When monoclinic HfO2 (P21/c) is calculated with DFT-r2SCAN, the highest phonon frequency ν_max is 24.4 THz, the directionally averaged slow transverse sound velocity is 2.95 km s⁻¹, the directionally averaged fast transverse sound velocity is 3.51 km s⁻¹ and the directionally averaged longitudinal sound velocity is 6.10 km s⁻¹.
When Si-I is calculated with HSE06 (partly with r2SCAN force constants), the highest phonon frequency ν_max is 15.9 THz, the directionally averaged slow transverse sound velocity is 5.05 km s⁻¹, the directionally averaged fast transverse sound velocity is 5.59 km s⁻¹ and the directionally averaged longitudinal sound velocity is 9.10 km s⁻¹.
When Ge-I is calculated with PBEsol (partly with r2SCAN force constants) (remark: the host's gap nearly or wholly closes in this functional), the highest phonon frequency ν_max is 8.71 THz, the directionally averaged slow transverse sound velocity is 2.67 km s⁻¹, the directionally averaged fast transverse sound velocity is 3.04 km s⁻¹ and the directionally averaged longitudinal sound velocity is 5.04 km s⁻¹.
When beta-Si3N4 (P63/m) is calculated with PBEsol (partly with r2SCAN force constants), the highest phonon frequency ν_max is 33.4 THz, the directionally averaged slow transverse sound velocity is 5.78 km s⁻¹, the directionally averaged fast transverse sound velocity is 6.66 km s⁻¹ and the directionally averaged longitudinal sound velocity is 11.1 km s⁻¹.
When 4H-SiC (P6_3mc) (polytype 4H) is calculated with PBEsol (partly with r2SCAN force constants), the highest phonon frequency ν_max is 28.5 THz, the directionally averaged slow transverse sound velocity is 7.06 km s⁻¹, the directionally averaged fast transverse sound velocity is 7.53 km s⁻¹ and the directionally averaged longitudinal sound velocity is 12.2 km s⁻¹.
We ran DFT-r2SCAN on sphalerite ZnSe and found that its highest phonon frequency ν_max is 7.40 THz, its directionally averaged slow transverse sound velocity is 2.28 km s⁻¹, its directionally averaged fast transverse sound velocity is 2.74 km s⁻¹ and its directionally averaged longitudinal sound velocity is 4.55 km s⁻¹.